Formula	Method	Remark	Result
surface reaction RuO(OH)* + H* ⟶ RuO* + H2O* on the Ru(0001) slab	harmonic transition-state theory on r2SCAN+rVV10//rev-vdW-DF2	the same calculation in rev-vdW-DF2 missed its lab check on barriers; the saddle is only one stage's, and another may be higher; DFT didn't follow the whole path; the saddle is mainly another motion than the bond's breaking	common logarithm of the rate constant of the forward reaction in s⁻¹ per site, at 200 °C and unit coverages -0.4; common logarithm of the rate constant of the forward reaction in s⁻¹ per site, at 300 °C and unit coverages 2.1; common logarithm of the rate constant of the forward reaction in s⁻¹ per site, at 400 °C and unit coverages 3.9; log₁₀(k_−1/s⁻¹), reverse step, per site with θ = 1 for each reacting adsorbate, T = 300 °C 9.5
CH2NH2* → CHNH2* + H* on Al/Ir-terminated IrAl(110)	harmonic transition-state theory on optB88-vdW//rev-vdW-DF2	the same calculation in rev-vdW-DF2 missed its lab check on barriers	log10 of the rate constant of the forward reaction in s⁻¹ at 200 °C 6.6; log10 of the rate constant of the forward reaction in s⁻¹ at 300 °C 7.6; log10 of the rate constant of the forward reaction in s⁻¹ at 400 °C 8.4; log₁₀(k_−1/s⁻¹), reverse step, per site with θ = 1 for each reacting adsorbate, T = 300 °C 3.6